Relaxed structures from a DFT study of an extra S atom in amorphous TiSi

They can include metastable forms, forms that only their symmetry keeps from distorting, and reference structures, such as a clean host or a free molecule. Many lattices were held, and may come from another functional. Learned potentials proposed many of the starting structures, and made any amorphous part.

A cell of the glass with one added S atom (1 S, 54 Si and 54 Ti atoms), relaxed in r2SCAN:
109
Lattice="11.8635 -0.1033 0.1679 -0.1041 11.6021 0.0226 0.1663 0.0246 11.7166" pbc="T T T"
Si 1.325 7.687 0.115
Ti 10.441 7.263 0.252
Ti 3.201 9.622 0.361
Ti 9.312 2.763 0.61
Si 2.689 4.654 0.557
Si 10.297 9.692 0.722
Si 10.935 4.798 0.793
Ti 0.801 3.039 0.968
Si 5.058 4.791 1.036
Si 8.51 5.166 1.131
Si 4.405 0.277 1.276
Ti 6.444 1.963 1.268
Si 6.425 10.667 1.312
Ti 1.809 0.193 1.456
Ti 3.583 2.583 1.939
Ti 7.954 8.543 1.87
Si 2.813 7.695 2.046
Ti 0.825 9.242 2.032
Ti 8.767 11.373 2.02
Si 10.848 1.482 2.183
Ti 0.677 6.236 2.226
Si 6.61 6.117 2.476
Ti 5.2 8.254 2.548
Si 9.811 6.234 2.764
Si 8.542 2.095 2.85
Si 3.148 9.989 2.945
Ti 3.65 5.565 3.044
Ti 10.33 8.586 3.004
Si 11.257 11.024 3.017
Si 5.59 3.654 3.16
Ti 10.864 3.775 3.182
Si 1.644 3.945 3.246
Ti 0.944 1.637 3.709
Ti 8.101 4.344 3.783
Si 6.625 9.983 3.769
Si 3.3 0.716 3.969
Ti 6.682 1.046 4.232
Si 0.389 7.978 4.225
Si 8.906 10.183 4.352
Ti 7.975 7.536 4.496
Ti 9.92 1.129 4.734
Ti 2.895 7.963 4.687
Ti 1.211 10.469 4.706
Ti 3.553 3.199 4.785
Si 1.265 5.799 4.788
Ti 5.713 5.707 4.855
Si 5.49 8.169 5.132
Ti 4.398 10.357 5.149
Ti 10.572 6.082 5.21
Si 9.98 3.636 5.44
Si 5.969 3.217 5.492
Si 10.179 8.588 5.549
Si 3.436 5.704 5.737
Ti 0.582 3.384 5.916
Si 0.176 0.825 5.992
Si 4.958 1.038 6.046
Si 8.066 5.451 6.086
S 8.002 0.495 6.223
Ti 7.116 9.76 6.471
Ti 2.594 0.701 6.622
Ti 8.024 2.882 6.715
Ti 0.389 8.203 6.806
Si 2.63 9.621 6.879
Ti 10.032 10.751 6.859
Si 6.709 7.177 6.96
Si 10.361 2.036 7.211
Si 2.816 3.267 7.16
Ti 1.52 5.697 7.405
Ti 4.169 7.609 7.399
Ti 4.928 4.654 7.538
Ti 9.29 7.335 7.486
Si 9.838 4.786 7.609
Si 0.652 10.601 7.615
Si 4.892 10.754 7.843
Ti 7.29 0.325 8.577
Ti 0.159 1.24 8.615
Ti 4.492 1.682 8.578
Si 6.629 3.037 8.642
Si 8.647 9.624 8.57
Si 11.812 3.869 8.668
Ti 7.587 5.361 8.764
Si 11.383 6.92 9.126
Ti 6.505 8.621 9.1
Si 9.712 0.055 9.295
Si 3.176 5.814 9.279
Ti 1.738 8.23 9.333
Ti 9.241 2.608 9.4
Si 5.409 6.393 9.422
Ti 2.539 11.231 9.437
Ti 2.298 3.287 9.586
Ti 10.978 9.515 9.639
Si 4.063 9.057 9.658
Si 8.891 7.575 9.999
Ti 9.822 5.154 10.291
Si 6.219 1.799 10.509
Ti 5.004 4.071 10.466
Ti 0.98 5.515 10.607
Ti 5.365 11.06 10.556
Si 11.495 2.958 10.741
Si 1.365 1.271 10.866
Si 7.581 3.964 11.025
Si 3.788 1.602 11.078
Ti 8.263 9.807 11.085
Si 8.228 0.738 11.215
Si 0.936 10.109 11.253
Ti 10.872 0.479 11.485
Ti 6.984 6.534 11.492
Ti 3.972 6.913 11.551
Si 5.897 8.799 11.708

A cell of the glass with one added S atom (1 S, 54 Si and 54 Ti atoms), relaxed in r2SCAN:
109
Lattice="11.8635 -0.1033 0.1679 -0.1041 11.6021 0.0226 0.1663 0.0246 11.7166" pbc="T T T"
Si 1.264 7.835 0.084
Ti 10.427 7.301 0.189
Ti 3.167 9.719 0.299
Si 2.651 4.771 0.598
Si 10.34 9.745 0.612
Ti 9.287 2.798 0.79
Ti 0.792 3.115 0.83
Si 10.901 4.842 0.809
Ti 6.335 1.972 1.143
Si 5.073 4.798 1.09
Si 8.473 5.278 1.112
Si 4.442 0.24 1.267
Si 6.513 10.589 1.415
Ti 1.819 0.299 1.462
Ti 7.922 8.19 1.709
Ti 3.635 2.626 1.784
Si 2.713 7.829 1.994
Ti 0.705 9.432 2.008
Ti 8.898 11.442 1.963
Si 11.101 1.513 2.13
Ti 0.662 6.335 2.145
Ti 5.134 8.286 2.409
Si 6.462 6.061 2.579
Si 9.855 6.275 2.734
S 8.086 1.99 2.775
Si 1.789 4.076 2.892
Si 3.118 10.066 2.854
Ti 10.144 8.718 2.958
Ti 3.702 5.773 3.055
Si 5.443 3.571 3.307
Ti 11.127 3.923 3.302
Si 11.233 11.179 3.355
Ti 8.195 4.302 3.595
Ti 1.123 1.79 3.682
Si 6.781 9.546 3.806
Ti 6.631 0.436 3.901
Si 3.522 0.823 3.862
Si 0.247 8.082 4.148
Ti 9.812 1.437 4.423
Ti 7.939 7.332 4.443
Si 8.885 10.473 4.432
Ti 2.689 8.088 4.594
Si 1.315 5.683 4.659
Ti 1.369 10.547 4.706
Ti 3.151 3.528 4.873
Si 5.326 7.85 5.005
Ti 4.453 10.272 5.039
Ti 5.897 5.223 5.117
Ti 10.608 6.058 5.176
Si 9.819 3.665 5.448
Si 10.027 8.565 5.465
Si 3.582 5.97 5.664
Si 0.205 0.904 5.876
Si 5.135 2.738 5.946
Ti 0.351 3.43 5.907
Si 8.179 0.39 6.076
Si 8.21 5.352 6.077
Si 5.786 0.527 6.347
Ti 2.862 0.757 6.428
Ti 7.602 2.817 6.436
Ti 7.051 9.649 6.399
Ti 0.346 8.304 6.723
Si 2.658 9.671 6.823
Ti 10.197 10.673 6.792
Si 6.712 7.106 6.899
Si 9.981 1.715 7.066
Ti 1.675 5.695 7.282
Si 2.501 3.114 7.393
Ti 9.254 7.372 7.449
Ti 4.214 7.763 7.438
Si 0.745 10.728 7.539
Ti 4.702 4.654 7.649
Si 10.066 4.913 7.611
Si 4.936 10.549 7.966
Ti 7.337 0.294 8.512
Ti 0.165 1.401 8.454
Ti 4.603 1.674 8.477
Si 0.215 4.012 8.479
Si 8.687 9.664 8.51
Si 6.671 3.133 8.629
Ti 7.591 5.412 8.725
Si 11.41 6.94 9.012
Ti 6.546 8.634 9.061
Si 9.772 0.127 9.205
Ti 9.286 2.688 9.3
Si 3.139 5.957 9.303
Ti 1.721 8.371 9.292
Ti 2.627 11.246 9.32
Si 5.388 6.444 9.434
Ti 11.007 9.557 9.567
Si 4.106 9.019 9.744
Ti 2.45 3.454 9.868
Si 8.869 7.603 9.971
Ti 9.822 5.196 10.265
Si 6.288 1.803 10.402
Ti 5.085 4.08 10.498
Ti 0.932 5.62 10.605
Ti 5.439 11.088 10.564
Si 11.44 3.05 10.683
Si 1.376 1.319 10.755
Si 3.903 1.564 11.028
Si 7.623 3.979 11.014
Si 8.289 0.806 11.139
Ti 8.269 9.851 11.081
Si 0.936 10.284 11.201
Ti 10.874 0.568 11.434
Ti 6.946 6.55 11.457
Ti 3.912 6.956 11.58
Si 5.881 8.828 11.656

A cell of the glass with one added S atom (1 S, 54 Si and 54 Ti atoms), relaxed in r2SCAN:
109
Lattice="11.635 0.0696 -0.0182 0.0694 11.7844 0.1987 -0.0184 0.195 11.8567" pbc="T T T"
Si 9.682 2.144 0.239
Si 6.325 4.85 0.584
Ti 9.043 4.588 0.66
Ti 2.329 8.751 0.694
Ti 2.05 5.942 0.942
Si 7.712 6.752 0.899
Ti 4.941 7.15 0.975
Si 4.675 1.511 1.107
Ti 7.151 2.248 1.132
Si 11.591 7.685 1.051
Ti 7.117 9.222 1.185
Ti 2.272 2.354 1.298
Si 4.643 9.812 1.337
Si 9.65 9.751 1.416
S 1.188 0.066 1.458
Si 11.284 5.338 1.636
Si 8.022 11.522 1.614
Si 11.327 2.779 1.884
Ti 10.358 0.347 1.968
Ti 4.551 3.944 2.115
Ti 9.562 7.383 2.497
Ti 0.364 9.721 2.65
Ti 7.225 5.314 2.999
Ti 3.012 10.855 2.958
Ti 5.9 11.531 3.002
Si 8.55 3.244 3.089
Si 2.659 8.147 3.094
Si 2.769 5.289 3.224
Si 3.806 1.419 3.268
Si 4.797 6.5 3.417
Si 8.197 0.861 3.517
Si 7.274 7.809 3.509
Ti 0.491 6.769 3.59
Ti 1.109 1.071 3.683
Ti 0.832 3.941 3.803
Ti 8.671 10.023 3.754
Si 10.016 5.106 3.932
Ti 5.023 8.946 3.919
Ti 6.139 2.39 3.969
Ti 10.412 2.343 4.517
Si 10.735 8.723 4.524
Si 11.048 11.147 4.589
Si 5.452 4.62 4.652
Ti 3.268 3.17 4.832
Ti 1.857 9.586 5.161
Ti 2.7 6.492 5.325
Ti 9.05 7.028 5.428
Ti 8.013 4.334 5.544
Si 7.178 9.052 5.617
Si 2.488 0.378 5.662
Si 9.271 0.42 5.704
Ti 5.911 6.887 5.705
Si 4.444 10.671 5.657
Ti 6.891 11.546 5.697
Si 4.758 1.306 5.81
Si 0.974 2.509 5.934
Si 0.27 7.263 6.116
Si 7.346 2.1 6.203
Ti 11.174 4.859 6.343
Ti 9.425 9.811 6.619
Ti 0.065 0.246 6.731
Si 4.006 8.479 6.662
Si 2.259 4.337 6.936
Ti 4.997 3.715 6.957
Si 9.723 2.712 7.133
Si 0.335 9.438 7.152
Si 3.982 6.08 7.378
Si 6.777 5.579 7.535
Si 7.709 7.86 7.737
Ti 3.028 1.888 7.796
Si 9.142 5.262 7.825
Ti 6.061 10.024 7.894
Ti 2.753 10.504 7.886
Si 5.847 1.252 7.993
Ti 8.415 0.363 8.081
Ti 1.955 7.66 8.145
Ti 10.337 7.541 8.316
Ti 7.409 3.315 8.355
Ti 0.576 2.933 8.501
Si 0.352 5.419 8.931
Ti 5.305 7.407 8.948
Si 10.693 0.992 9.048
Si 8.913 9.66 9.061
Si 1.405 0.43 9.171
Ti 11.352 10.26 9.342
Ti 2.912 4.971 9.413
Si 5.5 4.832 9.475
Si 4.43 11.783 9.513
Ti 9.745 3.349 9.743
Ti 7.818 6.039 9.929
Si 2.151 9.518 10.128
Si 7.361 1.507 10.17
Si 2.275 2.493 10.413
Ti 4.905 2.485 10.415
Si 7.176 10.236 10.402
Si 10.254 5.947 10.552
Ti 0.616 7.424 10.56
Si 3.21 7.314 10.687
Ti 4.677 9.533 10.681
Si 7.346 3.762 10.8
Si 6.705 7.998 10.919
Ti 9.259 11.671 11.195
Ti 0.192 1.201 11.326
Ti 9.417 8.317 11.264
Ti 0.395 4.157 11.384
Si 3.412 4.367 11.711
Si 11.533 10.074 11.794
Ti 3.094 11.849 11.765
Ti 5.984 11.845 11.858

A cell of the glass with one added S atom (1 S, 54 Si and 54 Ti atoms), relaxed in r2SCAN:
109
Lattice="11.635 0.0696 -0.0182 0.0694 11.7844 0.1987 -0.0184 0.195 11.8567" pbc="T T T"
Si 9.611 2.194 0.343
Ti 8.947 4.588 0.664
Si 7.666 6.65 0.656
Si 4.586 7.707 0.847
Ti 2.261 8.958 0.751
Ti 7.086 1.999 0.942
Si 4.594 1.154 1.012
Si 11.494 7.935 1.055
Ti 6.936 9.103 1.139
Ti 2.202 2.038 1.191
Ti 2.369 6.104 1.163
Si 4.491 10.165 1.205
Si 9.583 9.722 1.281
Si 1.211 11.453 1.401
Si 11.345 5.55 1.504
Si 7.893 11.381 1.621
Si 11.411 2.68 1.949
Ti 10.275 0.331 1.966
Si 6.717 4.229 1.971
Ti 4.363 3.632 2.051
Ti 5.965 6.472 2.596
Ti 9.32 7.383 2.558
Ti 0.056 9.723 2.734
Si 8.628 3.164 2.934
Ti 5.805 11.326 3.115
Si 3.761 1.268 3.213
Si 1.967 8.223 3.231
Ti 2.887 10.71 3.166
Si 3.457 5.582 3.412
Ti 4.337 8.437 3.351
Si 8.114 0.832 3.461
Ti 1.142 4.061 3.527
Ti 1.082 0.953 3.606
Si 10.269 4.821 3.824
Ti 0.149 6.698 3.786
Si 6.69 8.883 3.776
Ti 8.768 10.191 3.8
Ti 6.133 2.294 3.875
S 7.835 6.244 4.106
Si 5.469 4.607 4.315
Ti 10.439 2.33 4.566
Si 10.557 8.702 4.598
Si 11.083 11.137 4.679
Ti 3.358 3.157 4.761
Si 4.538 10.381 5.314
Ti 2.338 6.477 5.407
Ti 1.523 9.551 5.442
Ti 8.129 4.325 5.502
Ti 5.849 6.887 5.48
Si 2.517 0.197 5.567
Si 9.304 0.331 5.71
Si 4.767 1.169 5.708
Ti 6.945 11.43 5.686
Si 1.081 2.465 5.811
Ti 9.193 6.993 5.88
Si 7.406 8.914 6.034
Si 7.457 2.039 6.087
Ti 11.377 4.956 6.279
Si 0.116 7.495 6.35
Si 3.946 8.403 6.546
Ti 0.129 0.231 6.785
Ti 5.122 3.692 6.753
Ti 9.702 9.763 6.755
Si 2.301 4.26 6.957
Si 9.744 2.749 7.152
Si 3.994 5.995 7.242
Si 6.928 5.733 7.415
Ti 3.019 1.766 7.734
Si 9.259 5.152 7.834
Si 5.881 1.258 7.858
Ti 5.973 10.098 7.872
Ti 2.912 10.486 7.932
Si 0.429 9.527 7.955
Ti 8.374 0.339 8.081
Ti 7.414 3.319 8.242
Ti 2.043 7.532 8.179
Ti 0.51 2.882 8.421
Si 7.919 8.323 8.516
Ti 10.425 7.536 8.553
Ti 5.31 7.426 8.77
Si 0.453 5.363 8.954
Si 10.616 0.841 9.141
Si 1.26 0.287 9.167
Si 5.548 4.774 9.222
Si 9.822 10.081 9.299
Si 4.567 11.801 9.415
Ti 3.009 4.97 9.454
Ti 9.632 3.247 9.815
Ti 7.866 6.032 9.843
Si 7.324 1.628 10.097
Si 2.06 9.417 10.095
Si 7.409 10.177 10.095
Si 2.238 2.465 10.301
Ti 4.855 2.502 10.452
Si 10.284 5.839 10.546
Ti 4.705 9.537 10.591
Ti 0.757 7.202 10.748
Si 3.311 7.324 10.675
Si 7.18 3.851 10.8
Si 6.643 7.976 10.778
Ti 9.281 8.302 11.102
Ti 9.074 11.781 11.199
Ti 0.095 1.413 11.327
Ti 11.535 10.407 11.434
Ti 2.95 11.747 11.368
Ti 0.45 4.154 11.453
Ti 6.065 11.722 11.646
Ti 5.407 5.559 11.678
Si 3.164 4.207 11.781

A cell of the glass after its guest was taken out (54 Si and 54 Ti atoms), relaxed in r2SCAN:
108
Lattice="11.635 0.0696 -0.0182 0.0694 11.7844 0.1987 -0.0184 0.195 11.8567" pbc="T T T"
Si 9.626 2.227 0.279
Ti 8.916 4.624 0.666
Si 7.645 6.663 0.656
Si 4.625 7.703 0.832
Ti 2.289 8.961 0.788
Ti 7.096 1.987 0.934
Si 4.603 1.121 1.031
Si 11.494 7.926 1.013
Ti 2.216 2.012 1.224
Ti 2.421 6.12 1.187
Ti 6.954 9.09 1.163
Si 4.553 10.167 1.216
Si 9.615 9.72 1.284
Si 1.242 11.443 1.417
Si 11.319 5.519 1.565
Si 7.903 11.36 1.624
Ti 10.284 0.35 1.951
Si 11.43 2.704 1.958
Ti 4.366 3.635 2.081
Si 6.776 4.143 2.118
Ti 5.9 6.338 2.544
Ti 9.394 7.353 2.48
Ti 0.109 9.706 2.725
Si 8.783 3.078 2.803
Si 3.78 1.282 3.24
Ti 2.951 10.734 3.186
Ti 5.857 11.31 3.167
Si 2.109 8.273 3.313
Ti 4.524 8.501 3.302
Si 8.143 0.797 3.482
Si 3.484 5.606 3.477
Ti 1.078 0.943 3.622
Ti 1.111 4.117 3.581
Ti 0.231 6.751 3.748
Si 7.152 8.156 3.687
Ti 8.712 10.108 3.793
Ti 6.142 2.251 3.905
Si 10.147 5.04 3.951
Si 5.517 4.585 4.343
Ti 10.438 2.38 4.544
Si 10.588 8.735 4.565
Si 11.042 11.138 4.652
Ti 3.343 3.171 4.78
Ti 8.02 4.404 5.315
Si 4.589 10.4 5.42
Ti 2.311 6.499 5.455
Ti 5.676 6.869 5.473
Ti 9.045 7.003 5.486
Ti 1.455 9.556 5.501
Si 2.532 0.181 5.568
Si 9.329 0.37 5.738
Si 4.739 1.202 5.742
Si 1.058 2.465 5.835
Ti 6.954 11.542 5.757
Si 7.299 8.99 5.895
Si 7.46 2.147 6.104
Ti 11.343 4.973 6.332
Si 11.644 7.557 6.299
Si 3.902 8.403 6.619
Ti 9.649 9.742 6.728
Ti 0.175 0.168 6.797
Ti 5.085 3.695 6.773
Si 2.248 4.284 6.994
Si 9.695 2.857 7.087
Si 6.843 5.75 7.33
Si 3.962 5.984 7.282
Ti 3.001 1.782 7.749
Si 9.137 5.243 7.679
Si 5.886 1.294 7.872
Ti 5.962 10.081 7.862
Ti 2.905 10.477 7.94
Si 0.376 9.453 8.037
Ti 8.38 0.359 8.086
Ti 1.963 7.443 8.169
Ti 7.394 3.374 8.251
Ti 0.513 2.829 8.437
Si 7.876 8.319 8.438
Ti 10.333 7.456 8.501
Ti 5.27 7.434 8.793
Si 0.387 5.301 9.014
Si 1.273 0.287 9.192
Si 10.622 0.843 9.165
Si 5.521 4.794 9.231
Si 9.818 10.054 9.284
Si 4.565 11.812 9.416
Ti 2.977 4.967 9.499
Ti 9.686 3.357 9.743
Ti 7.85 6.048 9.798
Si 7.362 1.662 10.095
Si 2.079 9.431 10.113
Si 7.415 10.174 10.077
Si 2.246 2.46 10.327
Ti 4.865 2.512 10.452
Si 10.27 5.893 10.602
Ti 4.712 9.55 10.6
Ti 0.736 7.262 10.684
Si 3.3 7.333 10.691
Si 7.209 3.868 10.793
Si 6.649 7.996 10.763
Ti 9.263 8.311 11.115
Ti 9.075 11.77 11.204
Ti 0.118 1.406 11.339
Ti 11.559 10.452 11.419
Ti 2.976 11.75 11.393
Ti 0.422 4.146 11.477
Ti 6.096 11.738 11.625
Ti 5.424 5.501 11.712
Si 3.15 4.193 11.823

A cell of the glass after its guest was taken out (54 Si and 54 Ti atoms), relaxed in r2SCAN:
108
Lattice="11.635 0.0696 -0.0182 0.0694 11.7844 0.1987 -0.0184 0.195 11.8567" pbc="T T T"
Si 9.678 2.11 0.272
Ti 9.021 4.506 0.706
Si 7.724 6.569 0.659
Ti 2.276 8.98 0.777
Ti 7.254 1.834 0.944
Si 4.468 7.661 0.934
Si 4.678 1.206 1.046
Ti 2.237 6.092 0.984
Si 11.527 7.934 0.96
Ti 2.261 2.037 1.179
Ti 6.925 8.891 1.294
Si 9.641 9.706 1.281
Si 4.568 10.059 1.285
Si 1.281 11.457 1.437
Si 6.599 4.112 1.468
Si 11.297 5.572 1.465
Si 7.902 11.258 1.666
Si 11.439 2.565 1.838
Ti 10.288 0.261 1.934
Ti 4.288 3.769 2.09
Ti 9.452 7.438 2.47
Ti 0.164 9.669 2.73
Si 8.362 3.422 3.03
Ti 7.193 5.818 3.113
Si 3.79 1.308 3.227
Ti 3.01 10.688 3.217
Ti 5.843 11.336 3.172
Si 2.912 5.504 3.304
Si 8.077 0.914 3.433
Ti 4.608 8.124 3.442
Si 2.166 8.251 3.36
Ti 1.087 0.96 3.61
Ti 0.868 3.992 3.579
Ti 0.264 6.698 3.712
Si 7.165 8.212 3.755
Ti 8.752 10.159 3.83
Ti 6.065 2.572 3.878
Si 9.915 5.132 3.856
Ti 10.357 2.405 4.436
Si 5.074 5.033 4.387
Si 10.614 8.714 4.568
Si 11.062 11.133 4.64
Ti 3.236 3.221 4.734
Si 4.662 10.338 5.391
Si 2.563 0.161 5.538
Ti 7.944 4.465 5.498
Ti 2.449 6.471 5.46
Ti 8.996 7.019 5.487
Ti 1.443 9.547 5.524
Si 9.321 0.417 5.678
Si 4.751 1.299 5.68
Ti 5.86 7.053 5.699
Si 0.974 2.473 5.818
Ti 6.94 11.605 5.757
Si 7.398 9.108 5.915
Si 7.339 2.194 6.09
Ti 11.257 4.917 6.247
Si 0.035 7.427 6.292
Si 3.938 8.413 6.688
Ti 9.723 9.799 6.728
Ti 0.213 0.144 6.782
Ti 5.025 3.771 6.764
Si 2.226 4.289 6.99
Si 9.645 2.847 7.054
Si 3.999 6.017 7.348
Si 6.874 5.763 7.468
Ti 3.016 1.785 7.709
Si 5.861 1.283 7.842
Si 9.185 5.213 7.777
Ti 5.966 10.021 7.842
Ti 2.914 10.503 7.913
Ti 8.41 0.399 8.04
Ti 1.977 7.442 8.127
Si 0.406 9.459 8.106
Ti 7.367 3.376 8.289
Ti 0.494 2.813 8.44
Si 7.876 8.276 8.406
Ti 10.341 7.471 8.49
Si 0.39 5.302 8.938
Ti 5.3 7.421 8.882
Si 1.32 0.293 9.178
Si 10.646 0.774 9.17
Si 5.501 4.772 9.269
Si 9.819 10.056 9.289
Si 4.598 11.779 9.424
Ti 2.953 4.99 9.479
Ti 9.632 3.225 9.773
Ti 7.876 6.002 9.855
Si 7.415 10.219 10.008
Si 7.33 1.614 10.093
Si 2.105 9.488 10.11
Si 2.275 2.46 10.292
Ti 4.871 2.495 10.476
Si 10.288 5.838 10.564
Ti 0.682 7.331 10.568
Si 3.239 7.374 10.66
Ti 4.736 9.501 10.65
Si 6.777 8.022 10.797
Si 7.14 3.846 10.875
Ti 9.322 8.303 11.108
Ti 9.063 11.743 11.211
Ti 0.171 1.384 11.296
Ti 0.469 4.146 11.433
Ti 11.577 10.474 11.428
Ti 3.031 11.759 11.424
Ti 5.321 5.844 11.596
Ti 6.089 11.676 11.685
Si 3.19 4.221 11.766

A cell of the glass with one added S atom (1 S, 54 Si and 54 Ti atoms), relaxed in r2SCAN:
109
Lattice="11.7049 -0.2435 0.2942 -0.2384 11.8014 0.0396 0.2898 0.0409 11.7197" pbc="T T T"
Ti 4.786 0.909 0.187
Ti 4.207 3.966 0.399
Si 8.861 2.697 0.633
Si 2.087 5.781 0.581
Si 0.662 7.66 0.567
Ti 10.848 5.11 0.714
Si 2.725 10.461 0.807
Si 11.548 2.582 0.864
Ti 10.017 0.53 1.135
Si 5.253 6.369 1.068
Ti 3.418 8.039 1.338
Si 5.276 10.364 1.356
Ti 7.302 4.852 1.458
Ti 9.963 7.848 1.543
Ti 1.37 0.37 1.583
Ti 7.357 0.562 1.961
Si 3.477 2.029 2.072
Si 5.887 2.589 2.06
Ti 1.673 3.707 2.112
Si 7.365 7.409 2.117
Si 10.596 10.291 2.256
Ti 0.995 9.237 2.445
Ti 8.042 9.879 2.498
Ti 0.945 6.404 2.844
Si 3.313 5.55 2.871
Si 10.992 4.183 3.008
Ti 4.917 0.389 3.21
Ti 8.947 2.684 3.222
Si 11.426 1.56 3.3
Ti 9.115 6.004 3.487
Si 2.789 10.527 3.543
Ti 5.353 9.278 3.589
Si 9.361 0.075 3.726
Si 2.998 7.853 3.746
Ti 5.5 6.587 3.772
Ti 4.499 3.521 3.922
Si 0.406 11.156 3.935
Si 7.024 4.478 4.023
S 11.058 7.565 3.978
Ti 2.232 1.409 4.231
Si 6.847 1.681 4.369
Si 7.621 8.127 4.373
Ti 9.976 9.458 4.71
Si 6.734 11.089 4.671
Si 2.149 3.913 4.891
Ti 11.45 3.151 5.278
Si 9.135 4.239 5.314
Ti 1.266 8.938 5.256
Si 4.754 1.578 5.665
Si 5.235 5.07 5.68
Si 4.284 8.124 5.743
Ti 4.143 10.762 5.727
Ti 2.782 6.144 5.75
Ti 9.083 1.662 5.896
Ti 7.646 6.139 6.034
Ti 10.63 6.473 6.045
Ti 11.215 0.025 6.13
Ti 6.814 3.254 6.354
Si 1.704 11.208 6.418
Si 1.539 1.997 6.529
Ti 6.481 9.044 6.518
Si 8.602 10.667 6.602
Si 8.891 8.252 6.704
Ti 6.857 0.476 7.156
Ti 3.639 3.604 7.174
Si 1.069 7.413 7.262
Ti 0.865 4.59 7.436
Si 11.033 2.124 7.58
Ti 9.83 4.354 7.674
Ti 3.672 0.761 7.776
Ti 5.289 6.217 7.777
Ti 3.367 8.527 8.12
Si 5.083 10.404 8.145
Si 9.596 0.233 8.298
Si 8.406 2.406 8.313
Si 7.414 4.853 8.274
Si 2.799 5.964 8.388
Ti 0.52 0.201 8.461
Ti 10.436 9.409 8.455
Si 10.745 6.608 8.581
Si 1.194 9.662 8.831
Si 1.66 2.342 8.875
Ti 8.277 7.171 8.853
Ti 6.085 2.869 9.179
Si 5.907 8.16 9.217
Ti 7.64 10.137 9.204
Si 5.75 0.345 9.541
Si 4.381 4.648 9.58
Si 3.818 2.314 9.837
Si 11.192 4.819 9.944
Ti 1.011 7.124 9.861
Ti 10.799 2.306 10.143
Ti 2.592 11.579 10.221
Ti 8.729 4.151 10.339
Ti 8.122 1.079 10.448
Ti 1.877 4.325 10.357
Si 9.954 11.241 10.477
Ti 6.506 5.611 10.55
Ti 4.035 6.917 10.581
Si 2.526 8.986 10.673
Ti 4.81 9.922 10.729
Si 9.425 8.748 10.761
Si 0.602 0.759 10.927
Ti 0.093 10.018 11.29
Si 8.937 6.428 11.422
Si 6.807 3.005 11.552
Ti 6.939 8.316 11.607
Si 7.572 10.754 11.733
Si 2.563 2.188 11.767

A cell of the glass after its guest was taken out (54 Si and 54 Ti atoms), relaxed in r2SCAN:
108
Lattice="11.7049 -0.2435 0.2942 -0.2384 11.8014 0.0396 0.2898 0.0409 11.7197" pbc="T T T"
Si 2.301 2.368 0.161
Ti 4.794 1.074 0.261
Si 0.466 7.663 0.523
Si 8.817 2.708 0.627
Si 1.772 5.736 0.739
Si 11.487 2.634 0.849
Ti 4.058 4.394 0.811
Ti 10.648 5.074 0.879
Si 5.339 6.616 0.861
Si 6.04 10.739 0.907
Ti 10.044 0.547 1.182
Ti 9.749 7.9 1.237
Ti 3.233 7.805 1.327
Si 3.471 10.617 1.316
Ti 7.34 4.943 1.4
Ti 1.562 0.367 1.564
Si 5.853 2.703 2.124
Si 7.215 7.512 2.052
Ti 1.169 9.414 2.103
Si 10.599 10.179 2.129
Ti 7.494 0.669 2.223
Si 3.412 2.212 2.195
Ti 1.298 3.656 2.453
Ti 8.056 9.85 2.588
Si 2.902 5.574 2.979
Ti 0.616 6.963 2.966
Ti 9.359 2.755 3.101
Ti 4.887 0.463 3.18
Ti 5.267 9.313 3.164
Ti 8.873 6.205 3.44
Ti 5.287 6.388 3.403
Si 11.541 1.276 3.471
Si 10.892 4.745 3.563
Si 2.774 10.587 3.673
Si 9.563 -0.109 3.823
Si 3.029 7.944 3.791
Si 0.378 11.046 3.791
Si 6.966 4.442 3.995
Ti 4.388 3.518 4.075
Si 7.405 8.134 4.348
Ti 2.293 1.303 4.378
Si 6.788 1.826 4.413
Ti 10.182 9.027 4.442
Si 6.573 11.072 4.638
Si 2.066 3.799 5.128
Ti 1.132 8.907 5.128
Si 9.099 4.268 5.232
Ti 11.377 2.996 5.346
Si 4.764 7.735 5.638
Si 5.177 5.183 5.654
Ti 2.793 6.141 5.676
Si 4.712 1.465 5.782
Ti 9.024 1.649 5.828
Ti 10.693 6.37 5.834
Ti 4.157 10.578 5.772
Ti 11.238 -0.04 6.015
Ti 7.525 6.193 5.966
Si 8.671 10.61 6.131
Ti 6.679 3.284 6.407
Si 1.494 1.891 6.634
Si 8.997 8.234 6.596
Ti 6.57 9.086 6.602
Si 1.61 10.795 6.688
Ti 6.876 0.37 7.148
Si 1.068 7.3 7.112
Ti 3.623 3.554 7.283
Ti 0.81 4.524 7.463
Si 10.947 2.022 7.612
Ti 9.763 4.282 7.619
Ti 3.55 0.453 7.941
Ti 5.25 6.112 7.885
Ti 3.381 8.487 7.863
Ti 11.07 9.132 7.991
Si 9.528 0.033 8.052
Si 7.388 4.84 8.232
Si 5.152 10.323 8.188
Si 8.371 2.279 8.34
Si 2.744 5.943 8.398
Si 10.73 6.53 8.421
Ti 0.496 0.196 8.518
Ti 8.256 7.153 8.694
Si 1.619 2.318 8.949
Si 1.587 9.899 9.042
Ti 6.031 2.868 9.139
Si 5.885 8.169 9.175
Ti 7.681 10.127 9.236
Si 5.671 0.335 9.575
Si 3.779 2.243 9.827
Si 4.297 4.614 9.75
Ti 0.961 7.284 9.765
Si 11.101 4.884 9.99
Ti 10.751 2.366 10.151
Ti 8.641 4.084 10.303
Si 9.706 8.525 10.314
Ti 1.784 4.352 10.396
Si 9.986 11.598 10.361
Ti 6.486 5.646 10.462
Ti 3.913 6.969 10.549
Ti 7.942 0.963 10.66
Ti 2.631 11.71 10.712
Ti 4.799 9.923 10.769
Si 0.595 0.863 11.003
Si 8.931 6.408 11.23
Si 2.401 9.161 11.181
Ti 11.658 9.854 11.376
Ti 7.12 8.463 11.488
Si 6.648 3.186 11.564
Si 8.784 10.338 11.85
